First-principles data

HSE06 gives Fe₅NiIr₅Ga [P1, #1] (remark: not the ground state; doubtful: it includes the strain energy of another functional's geometry) a mixing energy relative to Fe₅Ni₆Ga and Fe₅Ir₆Ga in the C2/m structure of -15.00 meV per atom.